orthorhombic ordered Ge<sub>0.25</sub>Si<sub>0.75</sub>O<sub>2</sub> [Pmmm] was studied in PBE0, where its computed widest band gap in the vicinity of the Fermi level equals 6.584 eV and its computed HOMO-LUMO energy gap ΔE<sub>HL</sub> equals 6.584 eV.

hexagonal ordered InGa<sub>0.5</sub>Al<sub>0.5</sub>O<sub>3</sub> [P-6m2] was studied in B3LYP, where its computed widest band gap in the vicinity of the Fermi level equals 3.578 eV and its computed HOMO-LUMO energy gap ΔE<sub>HL</sub> equals 3.578 eV.

As measured, undoped MoSe2 (P63/mmc) has a band gap of 1.1 eV (indirect). Within PBEsol, Ta<sub>Mo</sub> in 2H-molybdenum diselenide [P6<sub>3</sub>/mmc] (+3.6% (0001) epitaxial strain, dopant fraction 1/8) is found to have a computed widest band gap in the vicinity of the Fermi level of 0.437 eV and a computed HOMO-LUMO energy gap ΔE<sub>HL</sub> of 0.000 eV.

tetragonal ordered Hf<sub>0.5</sub>Zr<sub>0.5</sub>O<sub>2</sub> [P-4m2] (biaxially strained by +2.4% in the (001) plane) was studied in HSE06@PBE, where its computed widest band gap in the vicinity of the Fermi level equals 5.789 eV and its computed HOMO-LUMO energy gap ΔE<sub>HL</sub> equals 5.789 eV.

A neutral S vacancy (next to 2 Sb) in BiSbS3 [Cm] (30-atom cell) was studied in HSE06, where its computed widest band gap in the vicinity of the Fermi level equals 0.525 eV and its computed HOMO-LUMO energy gap ΔE<sub>HL</sub> equals 0.511 eV.

Bi substituting for Cd (site 2 of 3) in Cd5ZnSe6 [R3] (1 in 10) was studied in PBE (remark: doubtful: the moment doesn't fit the electron count, so bands are partly filled on this k-mesh), where its computed widest band gap in the vicinity of the Fermi level equals 1.028 eV and its computed HOMO-LUMO energy gap ΔE<sub>HL</sub> equals 0.000 eV.

In experiments on undoped MgO (magnesia, Fm-3m), the band gap is 7.8 eV. N<sub>O</sub> in magnesium oxide (on 1 of 16 sublattice sites) was studied in PBEsol, where its computed widest band gap in the vicinity of the Fermi level equals 3.928 eV and its computed HOMO-LUMO energy gap ΔE<sub>HL</sub> equals 0.000 eV.

Within r2SCAN, In<sub>Zn</sub> in tetragonal ordered Mg<sub>0.6</sub>Zn<sub>0.4</sub>O [I4/mmm] (doped with 25% indium) (remark: doubtful) is found to have a computed widest band gap in the vicinity of the Fermi level of 0.901 eV.